- ordered Ga0.75Al0.25N (Pm), C dopant on a N site (C_N) (site 1 of 4), 12.5% C: DFT-PBE (remark: doubtful: the moment doesn't fit the electron count, so bands are partly filled on this k-mesh) net spin moment of the cell 0.566 μB, largest spin moment on one atom 0.152 μB
- CdMg2O6Zn3 (P3m1), Ag dopant on a Zn site (Ag_Zn) (site 1 of 3), 1 in 9: PBE0 (remark: doubtful) net spin moment of the cell 0.000 μB, largest spin moment on one atom 0.063 μB
- Al2InP3 (Cm), Hf dopant on an In site (Hf_In) (site 2 of 2), 1 in 6: DFT-r2SCAN (remark: doubtful) net spin moment of the cell 1 μB, largest spin moment on one atom 0.380 μB
- ordered CuIn0.5Ga0.5O2 (C2/m), neutral vacancy on the In sublattice (V_In), 32-atom cell: DFT-PBEsol net spin moment of the cell 3 μB, largest spin moment on one atom 0.242 μB
- FeAl2O4 (Fd-3m), Au substituting for Fe, 1 in 4: vdW-DF-C09 net spin moment of the cell 4.029 μB, largest spin moment on one atom 3.682 μB
- TaNb2P3 (Cm), neutral Nb vacancy (site 2 of 4), 36-atom cell: WC (remark: doubtful) net spin moment of the cell 0.014 μB, largest spin moment on one atom 0.002 μB
- SnF2 (P41212), Ga substituting for Sn, 1 in 8: DFT-PBEsol net spin moment of the cell 1 μB, largest spin moment on one atom 0.559 μB
- In3P2Sb (P3m1), Si dopant on a Sb site (Si_Sb), 1 in 4: DFT-PBEsol (remark: doubtful: the moment doesn't fit the electron count, so bands are partly filled on this k-mesh) net spin moment of the cell 0.642 μB, largest spin moment on one atom 0.058 μB
- CdO4SiZn (I2_12_12_1), Al dopant on a Si site (Al_Si), 1 in 4: DFT-PBEsol (remark: doubtful) net spin moment of the cell 1 μB
- BP (P3m1), C dopant on a P site (C_P) (site 1 of 2), 1 in 18: DFT-HSE06 (remark: doubtful) net spin moment of the cell 0.000 μB, largest spin moment on one atom 0.000 μB
- Be4CdS3Se2 (R3m), neutral Be antisite on the S site (Be_S) (site 1 of 3), 40-atom cell: B3LYP (remark: doubtful) net spin moment of the cell 2 μB
- GaS (R-3m), Sn substituting for Ga, 1 in 14: PBE+D3(BJ) net spin moment of the cell 0.968 μB, largest spin moment on one atom 0.119 μB
- CuAu-ordered Ga0.5Al0.5N, neutral vacancy on the N sublattice (V_N), 32-atom cell: optB88-vdW net spin moment of the cell 0.957 μB, largest spin moment on one atom 0.207 μB
- WMoS2Se2 (P3m1), Fe substituting for W, 1 in 4: PBE+D3(BJ) net spin moment of the cell 2 μB, largest spin moment on one atom 1.797 μB
- W2SSe3 (P3m1), neutral W vacancy (next to 3 S and 3 Se), 24-atom cell: DFT-PBEsol (remark: doubtful) net spin moment of the cell 0.158 μB, largest spin moment on one atom 0.021 μB
- CdMg3O6Zn2 (P3m1), neutral vacancy on the Zn sublattice (V_Zn) (site 1 of 2), 36-atom cell: DFT-PBE (remark: doubtful: the moment doesn't fit the electron count, so bands are partly filled on this k-mesh) net spin moment of the cell 1.886 μB, largest spin moment on one atom 0.354 μB
- IInTe, Sb dopant on a Te site (Sb_Te) in a sheet, 25% Sb: DFT-PBE (remark: doubtful) net spin moment of the cell 0.333 μB, largest spin moment on one atom 0.043 μB
- ordered AlP0.5As0.5 (R3m), Pb dopant on an Al site (Pb_Al) (next to 3 As and 1 P), under -1% of biaxial strain in the (0001) plane ({111} on the underlying cubic axes), 1 in 14: DFT-PBE (remark: doubtful: the moment doesn't fit the electron count, so bands are partly filled on this k-mesh) net spin moment of the cell 0.546 μB, largest spin moment on one atom 0.129 μB
- ordered ZrMo0.5W0.5O5 (Cm), N dopant on an O site (N_O) (site 7 of 8), 10% N: DFT (LDA) net spin moment of the cell 1 μB, largest spin moment on one atom 0.389 μB
- ordered Si1.5Ge1.5N4 (Pm), neutral vacancy on the N sublattice (V_N) (site 5 of 8), 28-atom cell: DFT-PBE (remark: doubtful: the moment doesn't fit the electron count, so bands are partly filled on this k-mesh) net spin moment of the cell 0.500 μB, largest spin moment on one atom 0.270 μB
- In6PAs3Sb2 (P3m1), neutral In vacancy (site 5 of 6), 36-atom cell: r2SCAN+rVV10 (remark: doubtful: the moment doesn't fit the electron count, so bands are partly filled on this k-mesh) net spin moment of the cell 0.778 μB, largest spin moment on one atom 0.118 μB
- BN (Fmm2), neutral vacancy on the N sublattice (V_N), 24-atom cell: DFT-PBE net spin moment of the cell 0.967 μB, largest spin moment on one atom 0.322 μB
- AgMnO4P (P-1), Si dopant on a P site (Si_P) (site 1 of 2), 1 in 4: DFT-PBE net spin moment of the cell 19 μB, largest spin moment on one atom 4.397 μB
- α-cristobalite SiO2 (P41212), Sb substituting for Si, 12.5% Sb: DFT-r2SCAN net spin moment of the cell 1 μB, largest spin moment on one atom 0.225 μB
- ilmenite-type MnNiO3, Cd dopant on a Ni site (Cd_Ni), 1 in 8: DFT-PBEsol net spin moment of the cell 9.999 μB, largest spin moment on one atom 2.535 μB
- ordered MoSSe0.75Te0.25 (P3m1), neutral vacancy on the Mo sublattice (V_Mo) (site 3 of 4), 36-atom cell: PBE+D3(BJ) (remark: doubtful) net spin moment of the cell 0.231 μB, largest spin moment on one atom 0.072 μB
- ordered Mg0.5Cd0.5S0.5Se0.5 (Pmm2), P dopant on a Se site (P_Se), 1 in 8: DFT (LDA) net spin moment of the cell 0.969 μB, largest spin moment on one atom 0.405 μB
- wurtzite MgTe (P63mc), Br substituting for Te, under -0.5% of biaxial strain in the (0001) plane, 1 in 18: PBE+D3 (remark: doubtful) net spin moment of the cell 0.485 μB, largest spin moment on one atom 0.045 μB
- SiC3 (R3m), N substituting for C (next to 3 C and 1 Si), under -0.75% of biaxial strain in the (0001) plane ({111} on the underlying cubic axes), 1 in 21: mBJ net spin moment of the cell 1 μB, largest spin moment on one atom 0.446 μB
- SZn (P3m1), Cl dopant on a S site (Cl_S) (site 8 of 8), 12.5% Cl: RPBE (remark: doubtful) net spin moment of the cell 0.225 μB, largest spin moment on one atom 0.074 μB
- Li2MoO6Ti (R3), Zn dopant on a Li site (Zn_Li) (6-fold site), 25% Zn: DFT-PBE (remark: doubtful: the run may have ended in a false, metastable or unconverged electronic or spin state) net spin moment of the cell 0.008 μB, largest spin moment on one atom 0.002 μB
- O2Zr (Pca2_1), N dopant on an O site (N_O) (3-fold site), 1 in 16: DFT-PBEsol net spin moment of the cell 1 μB, largest spin moment on one atom 0.581 μB